Calculated properties

Al2SiO5 (Pnma, #62), temperature: 600 by Boltzmann equation in PET-MAD, on a structure that the potential relaxed and DFT didn't -> share of the lattice thermal conductivity that is tunnelling between modes at 600 K by the Boltzmann equation in a learned potential 14.72 %, share of the heat-carrying phonons' scattering that is by four-phonon collisions at 600 K by the Boltzmann equation in a learned potential 11.0 %, free path beyond which half of the heat is carried at 600 K by the Boltzmann equation in a learned potential 12.9 nm, lattice thermal conductivity along a at 600 K by the Boltzmann equation in a learned potential 6.49 W/(m K), lattice thermal conductivity along b at 600 K by the Boltzmann equation in a learned potential 6.42 W/(m K), lattice thermal conductivity along c at 600 K by the Boltzmann equation in a learned potential 11.38 W/(m K)
SiO2 (I-42d, #122), temperature: 600 by Boltzmann equation in PET-MAD, on a structure that the potential relaxed and DFT didn't -> share of the lattice thermal conductivity that is tunnelling between modes at 600 K by the Boltzmann equation in a learned potential 12.00 %, share of the heat-carrying phonons' scattering that is by four-phonon collisions at 600 K by the Boltzmann equation in a learned potential 33.0 %, free path beyond which half of the heat is carried at 600 K by the Boltzmann equation in a learned potential 4.7 nm, lattice thermal conductivity along a at 600 K by the Boltzmann equation in a learned potential 6.49 W/(m K), lattice thermal conductivity along b at 600 K by the Boltzmann equation in a learned potential 6.49 W/(m K), lattice thermal conductivity along c at 600 K by the Boltzmann equation in a learned potential 5.57 W/(m K)
YAG (Al5Y3O12) (Ia-3d, #230), temperature: 600 by Boltzmann equation in PET-MAD, on a structure that the potential relaxed and DFT didn't -> share of the lattice thermal conductivity that is tunnelling between modes at 600 K by the Boltzmann equation in a learned potential 26.87 %, share of the heat-carrying phonons' scattering that is by four-phonon collisions at 600 K by the Boltzmann equation in a learned potential 4.2 %, free path beyond which half of the heat is carried at 600 K by the Boltzmann equation in a learned potential 62.4 nm, lattice thermal conductivity along a at 600 K by the Boltzmann equation in a learned potential 5.19 W/(m K), lattice thermal conductivity along b at 600 K by the Boltzmann equation in a learned potential 5.19 W/(m K), lattice thermal conductivity along c at 600 K by the Boltzmann equation in a learned potential 5.19 W/(m K)